DFT results

Task: estimate the DFT (PBEsol) result for the (100) surface of tetragonal K$_2$NaCdF$_6$ (I4/m, no. 87) (12.0 Å film) (remark: doubtful: the average over energy may be far from the value at the Fermi level itself, and can even change the other way).
Answer: DOS near E$_F$ (about ±0.2 eV) 1.171 states/eV per atom

Q: What does HSE06 hybrid DFT give for a (001) film of ScNiAl2 (about 13 Å thick, with Sn for the outermost Al)?
A: The calculated electronic band gap is 0.00 eV.

Q: What does r2SCAN meta-GGA give for the (110) surface of cubic NbCoNiAl (F$\bar{4}$3m, no. 216) (4.2 Å film)?
A: The γ$_{surf}$ is 2.18 J/m^2.

Task: estimate the HSE06 hybrid DFT result for a neutral Rh-on-Nb antisite in Nb8RhCo2Sb4 (I-42m) (30-atom cell, from the pure elements) (remark: doubtful: it includes the strain energy of another functional's geometry).
Answer: formation energy E$_f$ 0.02 eV

Q: What does PBEsol+DMFT give for the (10$\bar{1}$0) surface of hexagonal HfV$_2$B$_6$ (P6/mmm, no. 191) (4.6 Å film)?
A: The largest persistent d-electron local moment in the paramagnet is 0.301 μ_B, the maximum short-time (τ = 0) d-shell moment is 1.833 μ_B and the m*/m$_{band}$ is 1.251.

Task: estimate the DFT (PBEsol) result for tetragonal LaRhGa$_4$SiGe (P4mm, no. 99).
Answer: DOS near E$_F$ (about ±0.4 eV) 0.342 states/eV per atom, Hill-averaged shear modulus G$_H$ 35.50 GPa, E$_{VRH}$ 95.06 GPa, Γ-point frequency of the computational cell's topmost phonon branch 376.1 cm-1, enthalpy of mixing ΔH$_{mix}$ from the P4/mmm end members LaRhGa$_4$Si$_2$ and LaRhGa$_4$Ge$_2$ -0.105 meV per atom and Poisson's ratio from the Hill-averaged bulk and shear moduli 0.339

Task: estimate the HSE06 hybrid DFT result for a (110) film of Hf2RhZn (about 9 Å thick, with Ir for the outermost Rh).
Answer: DOS near E$_F$ (about ±0.2 eV) 0.501 states/eV per atom

Q: What does r2SCAN meta-GGA give for Te substituting for Si in chalcopyrite MgSiAs2 (I-42d) (1 in 8)?
A: The substitutional energy is 2.44 eV.

Task: estimate the HSE06 hybrid DFT result for the (110) surface of CoPtNi2 (P4mm) (5.5 Å film).
Answer: magnetic moment per atom 1.12 μB/atom

Task: estimate the r2SCAN+D4 result for the neutral point defect $\mathrm{V_{Al}}$ (site 1 of 5) in monoclinic Al$_5$P$_4$As (Cm, no. 8) (50-atom cell) (remark: doubtful: the run may have ended in a false, metastable or unconverged electronic or spin state).
Answer: total spin moment per cell 1 μ_B and largest single-site spin moment (m$_{max}$) 0.347 μ_B

Task: estimate the DFT (PBEsol) result for the (11$\bar{2}$0) surface of hexagonal CaCuSb (P6$_3$/mmc, no. 194) (6.6 Å film).
Answer: ionization potential (IP) 4.17 eV

Task: estimate the DFT (PBEsol) result for tetragonal TiNi$_2$Ga (P4/mmm, no. 123).
Answer: DOS near E$_F$ (about ±0.2 eV) 0.802 states/eV per atom and average Fermi velocity 2.639 10⁵ m/s

Task: estimate the MGGAC result for Ca2LaRuO6 (R-3, No. 148).
Answer: absorption edge at α = 10 μm⁻¹ 2.462 eV, optical reflectivity at a wavelength of 589 nm 20.50 %, real refractive index (589 nm) 2.655, extinction coefficient k at 589 nm 0.019, real refractive index (193 nm) 2.134 and extinction coefficient k at 193 nm 0.980

Task: estimate the HSE06 hybrid DFT result for the (010) surface of orthorhombic HfW$_2$TiO$_8$ (Imm2, no. 44) (10.2 Å film).
Answer: calculated electronic band gap 0.00 eV

Q: What does r2SCAN+rVV10 give for the (110) surface of monoclinic Ba$_3$Zn$_2$Ge$_4$ (C2/m, no. 12) (8.2 Å film)?
A: The γ$_{surf}$ is 0.83 J/m^2.

Q: What does HSE06 hybrid DFT give for the neutral point defect $\mathrm{V_{Ta}}$ (5-fold site) in tetragonal Ta$_2$TiC$_2$Si (I4mm, no. 107) (30-atom cell, from the pure elements) (remark: doubtful: it includes the strain energy of another functional's geometry)?
A: The formation energy E$_f$ is 8.38 eV.

Task: estimate the r2SCAN meta-GGA result for the point defect $\mathrm{Si_{Sb}}$ (next to 4 Ga) in trigonal Ga$_5$AlAs$_4$Sb$_2$ (P3m1, no. 156) (1 in 8).
Answer: substitutional energy 0.41 eV

Q: What does SevenNet-0 (machine-learned potential) give for triclinic Fe$_3$In$_2$Si$_3$ (P$\bar{1}$, no. 2)?
A: The Debye temperature from elastic constants is 304.5 K.

Task: estimate the r2SCAN meta-GGA result for the point defect $\mathrm{Ni_{Rh}}$ (next to 1 As, 2 Rh and 5 Sn) in monoclinic Rh$_4$Sn$_3$As (Pm, no. 6) (1 in 16).
Answer: unit-cell parameter a 5.779 angstrom, unit-cell parameter b 3.745 angstrom, cell length c 6.558 angstrom, average distance from the impurity site to the 8 nearest atoms 2.666 angstrom and change in average atomic volume -0.501 %

Task: estimate the HSE06 hybrid DFT result for the (100) surface of orthorhombic CsCaBr$_3$ (Cmcm, no. 63) (4.3 Å film).
Answer: calculated smallest direct gap 5.397 eV

Task: estimate the DFT (PBEsol) result for a neutral Ti vacancy (site 1 of 2) in NaLaTi2O6 (R3) (40-atom cell).
Answer: total spin moment per cell 4 μ_B and largest single-site spin moment (m$_{max}$) 0.391 μ_B

Task: estimate the r2SCAN meta-GGA result for the neutral point defect $\mathrm{V_{S}}$ in trigonal Y$_2$Tl$_2$SSe$_3$ (P3m1, no. 156) (32-atom cell).
Answer: mean outward NN displacement Δr around the defect 0.063 angstrom and largest atomic shift in the host crystal 0.183 angstrom

Task: estimate the DFT (PBEsol) result for Cr2Mo4WTiC8 (#42).
Answer: formation energy from the elements -0.14 eV per atom

Q: What does DFT (PBEsol) give for the neutral point defect $\mathrm{Ca_{i}}$ in monoclinic Ca$_2$BN (C2/m, no. 12) (24-atom cell)?
A: The DOS near E$_F$ (about ±0.4 eV) is 0.379 states/eV per atom.

Task: estimate the DFT (PBEsol) result for the (100) surface of tetragonal MnFe$_2$Ni$_3$ (P4/nmm, no. 129) (5.2 Å film).
Answer: average nearest-neighbor distance ⟨d$_{NN}$⟩ 2.447 angstrom, slab thickness d between the centres of the outermost atoms 3.962 angstrom and closest atom–atom distance 2.428 angstrom

Task: estimate the mBEEF result for the point defect $\mathrm{Al_{Mg}}$ (next to 3 Ir and 5 Rh) in rhombohedral Mg$_4$IrRh$_3$ (R$\bar{3}$m, no. 166) (1 in 16).
Answer: DOS near E$_F$ (about ±0.4 eV) 0.623 states/eV per atom

Task: estimate the BEEF-vdW result for the (0001) surface of rhombohedral RuIr$_2$Co$_2$ (R$\bar{3}$m, no. 166) (10.5 Å film).
Answer: magnetic moment per atom 0.79 μB/atom

Task: estimate the optB88-vdW result for the point defect $\mathrm{Sb_{Ge}}$ (site 7 of 9) in trigonal Sn$_2$Ge$_9$Si (P3m1, no. 156) (1 in 36) (remark: doubtful: it includes the strain energy of another functional's geometry).
Answer: substitutional energy 0.29 eV

Task: estimate the MACE-MPA-0 (machine-learned potential) result for the (110) surface of cubic HfFePtAl (F$\bar{4}$3m, no. 216) (6.6 Å film).
Answer: γ$_{surf}$ 1.63 J/m^2

Task: estimate the DFT (PBEsol) result for the point defect $\mathrm{N_{O}}$ (site 2 of 3) in orthorhombic Y$_4$S$_3$O$_4$ (Amm2, no. 38) (1 in 12) (remark: doubtful).
Answer: total spin moment per cell 0.481 μ_B and largest single-site spin moment (m$_{max}$) 0.163 μ_B

Q: What does r2SCAN meta-GGA give for hexagonal Ta$_4$AuSiC$_2$ (P$\bar{6}$m2, no. 187)?
A: The formation energy from the elements is -0.54 eV per atom.

Q: What does r2SCAN meta-GGA give for trigonal Nb$_{10}$Si$_7$ (P$\bar{3}$1m, no. 162)?
A: The unit-cell parameter a is 7.681 angstrom and the cell length c is 5.315 angstrom.